Simulation summary

saddle point for F migration into the Al/Rh-terminated (110) surface of RhAl, the most weakly bound atom of an adsorbed layer of 10.6 F atoms/nm² (8 per cell), with the others left on the surface, between its most stable site on the surface and that 2.15 to 4.3 Å deep
functional: rev-vdW-DF2
remark: the layer reconstructs the surface, and other reconstructions may be lower
smaller of the two fluorine normal-mode frequencies transverse to the reaction path with the host immobilized: 353 cm-1
frozen-host vibration frequency of the fluorine atom for the harder of its two modes transverse to the path: 487 cm-1

fluorine interstitial in the subsurface region of NiAl(100) (Al-terminated), 7 F adatoms per cell (10.6 nm⁻²), the most weakly bound one moved to its preferred site between 2.15 and 4.3 Å deep while the rest remain adsorbed
functional: rev-vdW-DF2
wavenumber ν̃ of the lowest of three localised fluorine vibrations in a static lattice: 179 cm-1
second lowest of the three F normal-mode frequencies in a rigid host: 185 cm-1
F vibrational frequency (highest of three modes, frozen lattice): 414 cm-1